{"compound": "trigonal In5GaAl6O18", "space_group": "P-31m", "method": "HSE06 hybrid DFT", "Young's modulus E from the HSE06 hybrid functional [GPa]": 266, "elastic shear modulus μ at the HSE06 level [GPa]": 103, "bulk modulus (K) [GPa]": 212}
{"compound": "Ti2VN3", "space_group": "P2/c", "method": "r2SCAN meta-GGA", "ΔE_f [eV/atom]": -1.72}
{"compound": "cubic Mn22GaB6 (110) surface", "space_group": "Fm-3m", "method": "r2SCAN meta-GGA", "surface energy [J/m^2]": 2.17}
{"compound": "triclinic CsZn4Fe5S12", "space_group": "P1", "method": "r2SCAN meta-GGA", "D_calc [g cm⁻³]": 3.67, "signed distance to the hull of all other phases (positive above) [meV/atom]": 48, "crystal binding energy relative to isolated atoms [eV/atom]": 3.74}
{"compound": "orthorhombic Ge3ReO8", "space_group": "Pmn21", "method": "HSE06 hybrid DFT", "volume per atom [A^3/atom]": 9.7}
{"compound": "monoclinic CuIn2GeO6", "space_group": "C2/m", "method": "r2SCAN meta-GGA", "net magnetization [μ_B/atom]": 0.00}
{"compound": "orthorhombic AlTiTaN4", "space_group": "Cmc21", "method": "r2SCAN meta-GGA", "volume per atom [A^3/atom]": 9.6}
{"compound": "Ca4SnBi4", "space_group": "R3m", "method": "r2SCAN meta-GGA", "ΔE_f [eV/atom]": -0.76}
{"compound": "monoclinic iron monoaluminide", "space_group": "P21/m", "method": "r2SCAN meta-GGA", "D_calc [g cm⁻³]": 5.41, "signed distance to the hull of all other phases (positive above) [meV/atom]": 24, "crystal binding energy relative to isolated atoms [eV/atom]": 4.35, "Fermi-level density of states [per eV per atom]": 0.53, "experiment": "FeAl (Pm-3m): density 5.56 g/cm³"}
{"compound": "monoclinic TeSe2", "space_group": "C2", "method": "r2SCAN+rVV10", "ΔE_f [eV/atom]": -0.01}
{"compound": "Mn2CuGa", "space_group": "Fm-3m", "system": "(111) surface", "method": "r2SCAN meta-GGA", "remark": "perhaps lowered by a distortion", "surface energy [J/m^2]": 1.59}
{"compound": "triclinic niobium dioxide", "space_group": "P-1", "method": "r2SCANh", "ΔE_f [eV/atom]": -2.75, "experiment": "NbO2 (I41/a): formation enthalpy -796.2 kJ/mol, or -2.751 eV/atom (298 K)"}
{"compound": "rhombohedral BaZrN2", "space_group": "R-3m", "method": "a learned potential, on a structure that the potential relaxed and DFT didn't", "volume after relaxation with a machine-learning interatomic potential instead of DFT [A^3/atom]": 15.65, "E_f (MLIP energy and geometry, not DFT-relaxed) [eV/atom]": -1.292, "MLIP energy above competing phases (MLIP-relaxed structure, no DFT relaxation) [meV/atom]": 151}
{"compound": "monoclinic Ba2In2SnN4", "space_group": "P21/m", "method": "r2SCAN meta-GGA", "volume per atom [A^3/atom]": 23.7}
{"compound": "trigonal Ba3Sn4Ge2", "space_group": "P3m1", "method": "r2SCAN meta-GGA", "elastic shear modulus [GPa]": 24, "elastic modulus (E) [GPa]": 60}
{"compound": "orthorhombic MnZn2Ga2P4", "space_group": "P2221", "method": "r2SCAN+rVV10", "maximum local magnetic moment [Bohr magnetons]": 3.73, "magnetisation μ_0M [T]": 0.00, "min(E_non-FM) − E_FM [meV per magnetic atom]": -334}